Calculated properties

r²SCAN gives PbZnSeTe (P3m1) a density of 6.057 g/cm³, an avg. NN distance r_NN of 2.703 angstrom, a lattice constant a of 4.216 angstrom, a c-axis lattice parameter of 25.60 angstrom and a ⟨d⟩ from the Pb site to its 4 NNs of 3.097 angstrom.
r²SCAN predicts that CoCr₂SnO₆ (R3, #146) has a density of 6.016 g/cm³, an avg. NN distance r_NN of 1.984 angstrom, a lattice constant a of 5.130 angstrom, a c-axis lattice parameter of 13.72 angstrom and a ⟨d⟩ from the Co site to its 6 NNs of 2.114 angstrom.
r²SCAN gives antiperovskite SnY₃C a density of 5.654 g/cm³, an avg. NN distance r_NN of 2.646 angstrom, a lattice constant a of 4.887 angstrom and a ⟨d⟩ from the Sn site to its 12 NNs of 3.456 angstrom.
r²SCAN predicts that Ca₂CuZnO₄ (P4/mmm, #123) has a density of 3.878 g/cm³, an avg. NN distance r_NN of 1.958 angstrom, a lattice constant a of 3.693 angstrom, a c-axis lattice parameter of 8.570 angstrom and a ⟨d⟩ from the Ca site to its 8 NNs of 2.604 angstrom.
HSE predicts that AgLiHgSiTe₄ (I-4, #82) has a density of 5.720 g/cm³, an avg. NN distance r_NN of 2.625 angstrom, a lattice constant a of 6.240 angstrom, a c-axis lattice parameter of 12.73 angstrom and a ⟨d⟩ from the Te site to its 4 NNs of 2.726 angstrom.
r²SCAN gives Co₂FeAl (Fm-3m, #225) (under biaxial strain of -2% in the (001) plane) a density of 7.495 g/cm³, an avg. NN distance r_NN of 2.436 angstrom, a shortest Al–X distance (X in the first shell) of 2.436 angstrom, a d_max from Al to its first coordination shell of 2.436 angstrom and a (001) out-of-plane strain of 2.197 %.
r²SCAN gives Hf₃ZrN₂S₂ (P3m1, #156) a density of 10.27 g/cm³, an avg. NN distance r_NN of 2.349 angstrom, a lattice constant a of 3.362 angstrom, a c-axis lattice parameter of 11.87 angstrom and a ⟨d⟩ from the N site to its 6 NNs of 2.262 angstrom.
r²SCAN gives Hf₄PtAg (P4/mmm, #123) a density of 14.13 g/cm³, an avg. NN distance r_NN of 2.929 angstrom, a lattice constant a of 3.266 angstrom, a c-axis lattice parameter of 11.20 angstrom and a ⟨d⟩ from the Ag site to its 8 NNs of 2.997 angstrom.
r²SCAN gives CuAgCdSnS₂Se₂ (P1, #1) a density of 5.311 g/cm³, an avg. NN distance r_NN of 2.404 angstrom, a lattice constant a of 5.840 angstrom, a b of 5.852 angstrom, a c-axis lattice parameter of 7.007 angstrom and a mean nearest-neighbour (NN) distance of silver for a coordination number of 4 of 2.597 angstrom.
r²SCAN predicts that ZrTi₂NbGe₂ (P4mm, #99) has a density of 6.841 g/cm³, an avg. NN distance r_NN of 2.689 angstrom, a lattice constant a of 3.732 angstrom, a c-axis lattice parameter of 7.408 angstrom and a ⟨d⟩ from the Nb site to its 5 NNs of 2.755 angstrom.
r²SCAN gives Nb2V2CN3 (P3m1) a density of 7.179 g/cm³, an avg. NN distance r_NN of 2.123 angstrom, a lattice constant a of 2.864 angstrom, a c-axis lattice parameter of 11.13 angstrom and a ⟨d⟩ from the V site to its 6 NNs of 2.091 angstrom.
r²SCAN gives HfPdZn₂ (P4/mmm, #123) a density of 10.63 g/cm³, an avg. NN distance r_NN of 2.736 angstrom, a lattice constant a of 3.869 angstrom, a c-axis lattice parameter of 4.337 angstrom and a ⟨d⟩ from the Zn site to its 12 NNs of 2.849 angstrom.
r²SCAN predicts that B2 VRu (Pm-3m, #221) (under biaxial strain of +2% in the (110) plane) has a density of 9.295 g/cm³, an avg. NN distance r_NN of 2.570 angstrom, a shortest V–X distance (X in the first shell) of 2.570 angstrom, a d_max from V to its first coordination shell of 2.638 angstrom and a (110) out-of-plane strain of -1.983 %.
r²SCAN gives Sc₃PdGa₅ (P-62m, #189) a density of 6.272 g/cm³, an avg. NN distance r_NN of 2.642 angstrom, a lattice constant a of 6.621 angstrom, a c-axis lattice parameter of 4.114 angstrom and a ⟨d⟩ from the Pd site to its 9 NNs of 2.683 angstrom.
r²SCAN predicts that vacancy-ordered double perovskite cesium chlorostannate (Fm-3m, #225) has a density of 3.469 g/cm³, an avg. NN distance r_NN of 2.731 angstrom, a lattice constant a of 10.46 angstrom and a ⟨d⟩ from the Sn site to its 6 NNs of 2.454 angstrom. When it is measured, a = 10.37 Å (K2PtCl6 type (J1_1)).
GGA-PBEsol predicts that EuAgBi (P6₃mc, #186) has a density of 9.841 g/cm³, an avg. NN distance r_NN of 2.987 angstrom, a lattice constant a of 4.873 angstrom, a c-axis lattice parameter of 7.691 angstrom and a ⟨d⟩ from the Eu site to its 14 NNs of 3.481 angstrom.
r²SCAN gives CaCd₂O₃ (P-3m1, #164) a density of 6.480 g/cm³, an avg. NN distance r_NN of 2.368 angstrom, a lattice constant a of 3.378 angstrom, a c-axis lattice parameter of 8.115 angstrom and a ⟨d⟩ from the Ca site to its 6 NNs of 2.366 angstrom.
r²SCAN gives Zn₇Rh₂ (P-31m, #162) a density of 8.823 g/cm³, an avg. NN distance r_NN of 2.642 angstrom, a lattice constant a of 4.714 angstrom, a c-axis lattice parameter of 6.489 angstrom and a ⟨d⟩ from the Zn site to its 12 NNs of 2.703 angstrom.
r²SCAN gives Na₂Ag₂ThS₄ (C2/m, #12) a density of 4.954 g/cm³, an avg. NN distance r_NN of 2.649 angstrom, a lattice constant a of 15.14 angstrom, a b of 4.100 angstrom, a c-axis lattice parameter of 7.658 angstrom and a conventional-cell β of 118.7 deg.
r²SCAN gives half-Heusler MgPtSb a density of 9.091 g/cm³, an avg. NN distance r_NN of 2.725 angstrom, a lattice constant a of 6.293 angstrom and a ⟨d⟩ from the Sb site to its 4 NNs of 2.725 angstrom. Measurements on it find a = 6.263 Å (filled zincblende type).
HSE predicts that Rb₂MgSiSe₄ (I-42m, #121) has a density of 3.824 g/cm³, an avg. NN distance r_NN of 2.599 angstrom, a lattice constant a of 8.366 angstrom, a c-axis lattice parameter of 6.690 angstrom and a mean first-shell distance at the Se site of 2.298 angstrom.
r²SCAN gives Al₃GaN₄ (P-43m, #215) a density of 4.027 g/cm³, an avg. NN distance r_NN of 1.899 angstrom, a lattice constant a of 4.401 angstrom, a mean nearest-neighbour (NN) distance of gallium for a coordination number of 4 of 1.951 angstrom and a mean nearest-neighbour (NN) distance of aluminum for a coordination number of 4 of 1.891 angstrom.
GGA-PBEsol predicts that MgMoTeO6 (P312) has a density of 5.351 g/cm³, an avg. NN distance r_NN of 1.981 angstrom, a lattice constant a of 5.271 angstrom, a c-axis lattice parameter of 4.434 angstrom and a ⟨d⟩ from the Mo site to its 6 NNs of 1.937 angstrom.
r²SCAN predicts that HfW₂NbSi₄ (Pm, #6) has a density of 10.31 g/cm³, an avg. NN distance r_NN of 2.545 angstrom, a lattice constant a of 4.892 angstrom, a b of 4.034 angstrom, a c-axis lattice parameter of 6.134 angstrom and a conventional-cell β of 90.70 deg.